Computed values

[r²SCAN] Ag4 Ba2 Ga3 Ge1 (P-4m2, No. 115): Vzz(Ba) = -0.79 ×10²¹ V/m², electric field gradient asymmetry η at the barium nucleus = 0.34, size of the Ba NMR quadrupolar coupling CQ = 4.50 MHz, highest Ba NQR frequency = 2.29 MHz, Vzz(Ge) = -9.72 ×10²¹ V/m², electric field gradient asymmetry η at the germanium nucleus = 0.00
[r²SCAN] Al1 Ru1 Sc1 Zr1 (P4mm, No. 99): Vzz(Sc) = 0.40 ×10²¹ V/m², electric field gradient asymmetry η at the scandium nucleus = 0.00, size of the Sc NMR quadrupolar coupling CQ = 2.10 MHz, highest Sc NQR frequency = 0.450 MHz, Vzz(Zr) = 1.10 ×10²¹ V/m², electric field gradient asymmetry η at the zirconium nucleus = 0.00
[r²SCAN+rVV10] Sb3TeCl7 (Cm): Vzz(Te) = 14.7 ×10²¹ V/m², electric field gradient asymmetry η at the tellurium nucleus = 0.45
[r²SCAN+U] Ba3 O5 V1 (P4/ncc, No. 130): Vzz(V) = 6.20 ×10²¹ V/m², electric field gradient asymmetry η at the vanadium nucleus = 0.00, size of the V NMR quadrupolar coupling CQ = 7.79 MHz, highest V NQR frequency = 1.67 MHz
[r²SCAN] Bi1 Ga2 Hf5 (I4/mcm, No. 140): Vzz(Ga) = 4.46 ×10²¹ V/m², electric field gradient asymmetry η at the gallium nucleus = 0.99, size of the Ga NMR quadrupolar coupling CQ = 18.5 MHz, highest Ga NQR frequency = 10.6 MHz, Vzz(Bi) = 6.16 ×10²¹ V/m², electric field gradient asymmetry η at the bismuth nucleus = 0.00
[r²SCAN] Gd1 Rh5 (P6/mmm, No. 191): Vzz(Gd) = 13.0 ×10²¹ V/m², electric field gradient asymmetry η at the gadolinium nucleus = 0.00, size of the Gd NMR quadrupolar coupling CQ = 399 MHz, highest Gd NQR frequency = 199 MHz
[r²SCAN] CsCm(SeO4)2 (P-3, No. 147): Vzz(Cs) = 6.05 ×10²¹ V/m², electric field gradient asymmetry η at the cesium nucleus = 0.00, size of the Cs NMR quadrupolar coupling CQ = 0.502 MHz, highest Cs NQR frequency = 0.108 MHz, Vzz(Se) = -6.17 ×10²¹ V/m², electric field gradient asymmetry η at the selenium nucleus = 0.00
[r²SCAN+rVV10] (HCl)2(Br2) (P-1): Vzz(H) = 2.21 ×10²¹ V/m², electric field gradient asymmetry η at the hydrogen nucleus = 0.03, size of the H NMR quadrupolar coupling CQ = 0.153 MHz, highest H NQR frequency = 0.116 MHz, Vzz(Br) = 101 ×10²¹ V/m², electric field gradient asymmetry η at the bromine nucleus = 0.12
[r²SCAN+rVV10] H3 Na1 S1 (Pmc21, No. 26): Vzz(Na) = 2.33 ×10²¹ V/m², electric field gradient asymmetry η at the sodium nucleus = 0.04, size of the Na NMR quadrupolar coupling CQ = 5.85 MHz, highest Na NQR frequency = 2.93 MHz, Vzz(S) = 18.4 ×10²¹ V/m², electric field gradient asymmetry η at the sulfur nucleus = 0.01
[r²SCAN] Ca1 Sn2 Zn2 (P4/nmm, No. 129): Vzz(Ca) = 0.95 ×10²¹ V/m², electric field gradient asymmetry η at the calcium nucleus = 0.00, size of the Ca NMR quadrupolar coupling CQ = 0.937 MHz, highest Ca NQR frequency = 0.201 MHz
[r²SCAN] C1 K1 Li1 N2 (P2/c, No. 13): Vzz(K) = 1.91 ×10²¹ V/m², electric field gradient asymmetry η at the potassium nucleus = 0.61, size of the K NMR quadrupolar coupling CQ = 2.78 MHz, highest K NQR frequency = 1.47 MHz, Vzz(Li) = 0.22 ×10²¹ V/m², electric field gradient asymmetry η at the lithium nucleus = 0.81
[r²SCAN+rVV10] Ce1 I5 La1 (P21/m, No. 11): Vzz(La) = -4.34 ×10²¹ V/m², electric field gradient asymmetry η at the lanthanum nucleus = 0.47, size of the La NMR quadrupolar coupling CQ = 21.6 MHz, highest La NQR frequency = 4.52 MHz
[r²SCAN] Ca3 Pt4 Sc1 (P4/mmm, No. 123): Vzz(Sc) = 0.99 ×10²¹ V/m², electric field gradient asymmetry η at the scandium nucleus = 0.00, size of the Sc NMR quadrupolar coupling CQ = 5.28 MHz, highest Sc NQR frequency = 1.13 MHz
[r²SCAN] Ir2 La1 Sn2 (P4/nmm, No. 129): Vzz(La) = 5.68 ×10²¹ V/m², electric field gradient asymmetry η at the lanthanum nucleus = 0.00, size of the La NMR quadrupolar coupling CQ = 28.3 MHz, highest La NQR frequency = 6.06 MHz
[r²SCAN] Ag1 La1 Zn1 (Imm2, No. 44): Vzz(Ag) = 11.6 ×10²¹ V/m², electric field gradient asymmetry η at the silver nucleus = 0.13, Vzz(Zn) = 2.92 ×10²¹ V/m², electric field gradient asymmetry η at the zinc nucleus = 0.07, size of the Zn NMR quadrupolar coupling CQ = 8.61 MHz, highest Zn NQR frequency = 2.58 MHz
[r²SCAN] dipalladium silicide (P4/nmm, No. 129): Vzz(Si) = -2.81 ×10²¹ V/m², electric field gradient asymmetry η at the silicon nucleus = 0.00
[r²SCAN+U+rVV10] Ca1 Cl9 Mn2 Tl3 (P-3m1, No. 164): Vzz(Ca) = -0.48 ×10²¹ V/m², electric field gradient asymmetry η at the calcium nucleus = 0.00, size of the Ca NMR quadrupolar coupling CQ = 0.477 MHz, highest Ca NQR frequency = 0.102 MHz, Vzz(Mn) = 0.178 ×10²¹ V/m², electric field gradient asymmetry η at the manganese nucleus = 0.00
[r²SCAN+U] Cr2 O8 Pa1 Ti1 (I-4m2, No. 119): Vzz(Ti) = 0.38 ×10²¹ V/m², electric field gradient asymmetry η at the titanium nucleus = 0.00, size of the Ti NMR quadrupolar coupling CQ = 2.24 MHz, highest Ti NQR frequency = 0.480 MHz
[r²SCAN] Hf3 Mn4 Nb1 (Pmmm, No. 47): Vzz(Nb) = -2.65 ×10²¹ V/m², electric field gradient asymmetry η at the niobium nucleus = 0.92, size of the Nb NMR quadrupolar coupling CQ = 20.5 MHz, highest Nb NQR frequency = 3.17 MHz
[r²SCAN+U] O8 S1 Ti3 (P1, No. 1): Vzz(S) = -21.8 ×10²¹ V/m², electric field gradient asymmetry η at the sulfur nucleus = 0.13, size of the S NMR quadrupolar coupling CQ = 36.5 MHz, highest S NQR frequency = 18.3 MHz
[r²SCAN] Na1 O8 Ta3 (Ibam, No. 72): Vzz(Na) = 0.61 ×10²¹ V/m², electric field gradient asymmetry η at the sodium nucleus = 0.99, size of the Na NMR quadrupolar coupling CQ = 1.54 MHz, highest Na NQR frequency = 0.888 MHz
[r²SCAN+rVV10] Cd1 K2 Sb2 (C2/m, No. 12): Vzz(Cd) = -7.15 ×10²¹ V/m², electric field gradient asymmetry η at the cadmium nucleus = 0.07
[r²SCAN] Co1 Mg1 Si2 (Cmcm, No. 63): Vzz(Mg) = -2.39 ×10²¹ V/m², electric field gradient asymmetry η at the magnesium nucleus = 0.94, size of the Mg NMR quadrupolar coupling CQ = 11.5 MHz, highest Mg NQR frequency = 3.07 MHz, Vzz(Co) = 1.51 ×10²¹ V/m², electric field gradient asymmetry η at the cobalt nucleus = 0.67
[r²SCAN+U] Ge1 Ni2 O6 Sc1 (P1, No. 1): Vzz(Sc) = 1.36 ×10²¹ V/m², electric field gradient asymmetry η at the scandium nucleus = 0.26, size of the Sc NMR quadrupolar coupling CQ = 7.23 MHz, highest Sc NQR frequency = 1.54 MHz, Vzz(Ge) = 4.37 ×10²¹ V/m², electric field gradient asymmetry η at the germanium nucleus = 0.41
[r²SCAN+rVV10] C6H15BrN2O4 (P21, No. 4): Vzz(Br) = -3.80 ×10²¹ V/m², electric field gradient asymmetry η at the bromine nucleus = 0.38, size of the Br NMR quadrupolar coupling CQ = 28.4 MHz, highest Br NQR frequency = 14.5 MHz
[r²SCAN] In2 O6 Pb1 Rb2 (C2/m, No. 12): Vzz(Rb) = -10.4 ×10²¹ V/m², electric field gradient asymmetry η at the rubidium nucleus = 0.03, size of the Rb NMR quadrupolar coupling CQ = 33.5 MHz, highest Rb NQR frequency = 16.7 MHz, Vzz(Pb) = 16.7 ×10²¹ V/m², electric field gradient asymmetry η at the lead nucleus = 0.09
[r²SCAN] Ca1 In8 Li4 (I4/mmm, No. 139): Vzz(Li) = 0.01 ×10²¹ V/m², Vzz(Ca) = 1.09 ×10²¹ V/m², electric field gradient asymmetry η at the calcium nucleus = 0.00, size of the Ca NMR quadrupolar coupling CQ = 1.08 MHz, highest Ca NQR frequency = 0.231 MHz
[r²SCAN+rVV10] BaSnCl6 (Cc): Vzz(Ba) = 4.99 ×10²¹ V/m², electric field gradient asymmetry η at the barium nucleus = 0.40, size of the Ba NMR quadrupolar coupling CQ = 28.5 MHz, highest Ba NQR frequency = 14.6 MHz, Vzz(Sn) = 3.08 ×10²¹ V/m², electric field gradient asymmetry η at the tin nucleus = 0.39
[r²SCAN] Ag1 Sc2 Sn4 (I4/mmm, No. 139): Vzz(Sn) = 18.6 ×10²¹ V/m², electric field gradient asymmetry η at the tin nucleus = 0.94
[r²SCAN+U] LiCuRhF6 (C2/c): Vzz(Li) = -0.082 ×10²¹ V/m², electric field gradient asymmetry η at the lithium nucleus = 0.35, size of the Li NMR quadrupolar coupling CQ = 0.079 MHz, highest Li NQR frequency = 0.040 MHz, Vzz(Cu) = 27.9 ×10²¹ V/m², electric field gradient asymmetry η at the copper nucleus = 0.48
[r²SCAN] In3 Pt1 Sr1 (I4mm, No. 107): Vzz(Sr) = 4.44 ×10²¹ V/m², electric field gradient asymmetry η at the strontium nucleus = 0.00, size of the Sr NMR quadrupolar coupling CQ = 32.8 MHz, highest Sr NQR frequency = 5.46 MHz
[r²SCAN+rVV10] C19H12CoN4O4 (Cc, No. 9): Vzz(Co) = -6.80 ×10²¹ V/m², electric field gradient asymmetry η at the cobalt nucleus = 0.75, size of the Co NMR quadrupolar coupling CQ = 69.0 MHz, highest Co NQR frequency = 13.9 MHz